Compound, Symmetry, Method, Result
Mn2CrF6 (manganese chromium fluoride), P42/mnm, r2SCAN+U, mean Bader charge (Mn) 1.66 e; mean Bader charge (Cr) 1.63 e; mean Bader charge (F) -0.82 e
FeMgCuLaO6, Pc, r2SCAN+U, mean Bader charge (La) 2.17 e; mean Bader charge (Cu) 1.25 e; mean Bader charge (Mg) 1.77 e; mean Bader charge (Fe) 1.93 e; mean Bader charge (O) -1.19 e
C10H6N4O4S2, P21/c, r2SCAN+rVV10, mean Bader charge (C) 0.27 e; mean Bader charge (H) 0.13 e; mean Bader charge (O) -0.51 e; mean Bader charge (N) -0.47 e; mean Bader charge (S) 0.19 e
Ni3Co2Se8, C2/m, DFT (r2SCAN), mean Bader charge (Ni) 0.50 e; mean Bader charge (Co) 0.55 e; mean Bader charge (Se) -0.33 e
Ca3Mg2Cu2Sb4, P-3m1, r2SCAN+rVV10, mean Bader charge (Ca) 1.43 e; mean Bader charge (Mg) 1.56 e; mean Bader charge (Cu) -0.24 e; mean Bader charge (Sb) -1.73 e
CdCuLa2As2O2, P-4m2, DFT (r2SCAN), mean Bader charge (La) 2.02 e; mean Bader charge (Cu) 0.19 e; mean Bader charge (Cd) 0.44 e; mean Bader charge (As) -0.98 e; mean Bader charge (O) -1.35 e
intermetallic NiRh6Ir, C2/m, DFT (r2SCAN), mean Bader charge (Ni) 0.23 e; mean Bader charge (Rh) -0.01 e; mean Bader charge (Ir) -0.15 e
ScAuSi (scandium gold silicide), Pnma, DFT (r2SCAN), mean Bader charge (Sc) 1.58 e; mean Bader charge (Au) -1.19 e; mean Bader charge (Si) -0.39 e
intermetallic Ag2Au5Zn, I4/mmm, DFT (r2SCAN), mean Bader charge (Ag) 0.20 e; mean Bader charge (Au) -0.22 e; mean Bader charge (Zn) 0.71 e
AlTa4S8 (aluminum tantalum sulfide), P63/mmc, DFT (r2SCAN), mean Bader charge (Al) 2.36 e; mean Bader charge (Ta) 1.67 e; mean Bader charge (S) -1.13 e
intermetallic VFeBeGa, F-43m, DFT (r2SCAN), mean Bader charge (V) 0.69 e; mean Bader charge (Fe) -0.88 e; mean Bader charge (Be) 1.07 e; mean Bader charge (Ga) -0.88 e
C10H5Cl4NS2, P21, r2SCAN+rVV10, mean Bader charge (C) 0.09 e; mean Bader charge (H) 0.09 e; mean Bader charge (N) -1.23 e; mean Bader charge (S) 0.32 e; mean Bader charge (Cl) -0.18 e
BaSm2PdO5 (barium samarium palladium oxide), P4/mbm, DFT (r2SCAN), mean Bader charge (Ba) 1.54 e; mean Bader charge (Sm) 2.14 e; mean Bader charge (Pd) 0.74 e; mean Bader charge (O) -1.31 e
YMn4Am3O12 (yttrium manganese americium oxide), Pm, r2SCAN+U, mean Bader charge (Y) 2.25 e; mean Bader charge (Mn) 1.79 e; mean Bader charge (Am) 2.10 e; mean Bader charge (O) -1.31 e
Sr6Ge2N, P21/c, DFT (r2SCAN), mean Bader charge (Sr) 1.25 e; mean Bader charge (Ge) -2.51 e; mean Bader charge (N) -2.02 e
HfCu3, Pmmn, DFT (r2SCAN), mean Bader charge (Hf) 1.62 e; mean Bader charge (Cu) -0.54 e
intermetallic Ti3Ni2Au, P-3m1, DFT (r2SCAN), mean Bader charge (Ti) 1.24 e; mean Bader charge (Ni) -1.09 e; mean Bader charge (Au) -1.53 e
La2NiC4 (lanthanum nickel carbide), Ibam, DFT (r2SCAN), mean Bader charge (La) 1.71 e; mean Bader charge (Ni) 0.35 e; mean Bader charge (C) -0.95 e
SrNi5P3 (strontium nickel phosphide), Cmcm, DFT (r2SCAN), mean Bader charge (Sr) 1.39 e; mean Bader charge (Ni) 0.09 e; mean Bader charge (P) -0.61 e
C12H10I3N2Sb, P-1, r2SCAN+rVV10, mean Bader charge (N) -1.36 e; mean Bader charge (H) 0.09 e; mean Bader charge (C) 0.16 e; mean Bader charge (Sb) 1.28 e; mean Bader charge (I) -0.46 e
beta-BaHfP2O8, -, DFT (r2SCAN), mean Bader charge (Ba) 1.72 e; mean Bader charge (Hf) 2.85 e; mean Bader charge (P) 3.90 e; mean Bader charge (O) -1.55 e
Ba3B10O17Br2, C2/c, DFT (r2SCAN), mean Bader charge (Ba) 1.68 e; mean Bader charge (B) 2.44 e; mean Bader charge (O) -1.64 e; mean Bader charge (Br) -0.78 e
intermetallic ScFe4In, F-43m, DFT (r2SCAN), mean Bader charge (Sc) 1.49 e; mean Bader charge (Fe) -0.35 e; mean Bader charge (In) -0.11 e
AcAlH6, R-3m, DFT (r2SCAN), mean Bader charge (Ac) 2.08 e; mean Bader charge (Al) 2.36 e; mean Bader charge (H) -0.74 e